- CH3C(O)CHC(CH2)O adsorbed on Al/Ru-terminated RuAl(110): rev-vdW-DF2 shortest bond from adsorbate C to surface Ru 2.10 Å, shortest bond from adsorbate C to surface Al 2.55 Å, shortest bond from adsorbate O to surface Al 1.86 Å, shortest bond from adsorbate O to surface Ru 2.23 Å, longest C-C bond length within the adsorbate 1.50 Å, longest C-O bond length within the adsorbate 1.42 Å
- F-covered monoclinic ZrO2(-111), 18.0 F atoms/nm², ligand transfer F* + AlCl(CH3)2 → CH3* + AlFCl(CH3), which hands CH3 to a top Zr atom (originally bonded to 5 F and 3 O; already with 2 CH3 in place of as many F), 1.33 nm² cell: ωB97M-V//r2SCAN+rVV10 (remark: r2SCAN+rVV10 missed its lab check on barriers; a higher saddle may lie on the way; a surface atom is also pulled from its site; the barrier may be largely the molecule's release from another site; the starting surface has a lower form; the surface is metastable, as it has a lower form) activation barrier (from the adsorbed state) 1.61 eV, transition-state energy (relative to the separated reactants) 0.15 eV, reverse barrier (from the adsorbed products) 1.11 eV, overall barrier (largest rise from any state to a later one, desorption included) 2.83 eV